Calculated properties

SevenNet-l3i5 (machine-learned potential) predicts that ordered Ba<sub>0.75</sub>Ca<sub>0.25</sub>Si<sub>2</sub> (Cmmm) (remark: without LO-TO splitting) has a highest zone-center phonon of 352 cm-1.

PET-OMat-S (machine-learned potential) gives ordered Ge<sub>0.2</sub>Si<sub>0.8</sub>C (R3m) a shear modulus (Hill average) of 175.1 GPa, a Young's modulus (Hill average) of 406.6 GPa, an elastic constant C11 of 457.1 GPa, an elastic constant C12 of 94.96 GPa, an elastic constant C13 of 47.85 GPa and an elastic constant C33 of 503.8 GPa.

DFT-PBE gives Sr<sub>2</sub>TiRuO<sub>6</sub> (strontium titanium ruthenium oxide) (P4/mmm) (+3% biaxial strain in the (001) plane, other dimensions held) a density of states within about 0.2 eV of the Fermi level of 0.371 states/eV per atom, an energy relative to the unstrained cell of 24.65 meV/atom and a mean in-plane stress, positive in tension of 10.23 GPa.

DFT-PBE gives MgMn<sub>5</sub>S<sub>3</sub>Se<sub>3</sub> (P3m1) (+1.5% biaxial strain in the (10-10) plane) a volume of 24.6 Å³/atom.

DFT (LDA) predicts that AsInNSc (P3m1) has a volume of 19.5 Å³/atom.

HSE06@PBE gives cubic Br<sub>6</sub>K<sub>2</sub>Re (Fm-3m) (remark: not the ground state) a calculated band gap of 2.55 eV.

DFT (LDA) gives AlAsPTl (Pmm2) a volume of 24.3 Å³/atom.

Experimentally, NbN (B1 (NaCl), Fm-3m) at ambient pressure has a density of 8.43 g/cm³. Experimentally, NbN (rocksalt, Fm-3m) at ambient pressure has a = 4.389 Å. DFT-PBE gives NbN (niobium nitride) (Fm-3m) (at 7.5 GPa) a lattice constant a of 4.389 Å, a density of 8.402 g/cm³, a mean distance to the nearest neighbour of 2.194 Å, a shortest distance from N to its first shell of neighbours of 2.194 Å, a longest distance from N to its first shell of neighbours of 2.194 Å and a change in volume of -2.291 %.